When verbeekite (palladium diselenide) is calculated with r2SCAN meta-GGA, the mass density is 6.98 g cm⁻³, the ΔE vs. competing phases is -37 meV atom⁻¹ and the E_coh is 3.37 eV per atom. As measured, PdSe2 (distorted pyrite-type orthorhombic, Pbca) has a density of 6.77 g/cm³.
We ran r2SCAN meta-GGA on RaGeO₃ (R3̄m) and found that its shear modulus is 73 GPa and its Young's modulus is 182 GPa.
When Fe₂NiB (Pnma) is calculated with r2SCAN meta-GGA, the E_f is -0.15 eV per atom.
We ran DD-RSH-CAM with spin-orbit coupling on In₇GeIrO₈ (F4̄3m) and found that its calculated band gap Eg is 1.53 eV.
We ran HSE06 hybrid DFT on SrLaMnNbO₆ (Pc) and found that its calculated band gap Eg is 3.30 eV.
We ran r2SCAN (on a learned potential's structures, which DFT didn't relax again where its forces were small, with any size correction from that potential's own relaxations) on CsCu5Se3 (Pmma) (ion: Cu, by: vacancy, directions: 1) and found that its diffusion barrier of copper vacancies along the easiest route is 0.39 eV.
We ran r2SCAN+rVV10 on Ho10Tl3Bi3 (P-62m) and found that its hyperbolic window width ΔE is 0.00 eV, its metric chroma (C*) is 1, its L* colour parameter is 75.1, its a* (CIE 1976 L*a*b*) is 0.00, its CIE b* is 1 and its lowest plasma energy Ep over electric-field directions is 1.23 eV.
When RbEr₂CuS₄ (Cmcm) is calculated with r2SCAN meta-GGA (remark: 4f moments left out), the total magnetic moment per atom is 0.00 Bohr magnetons per atom.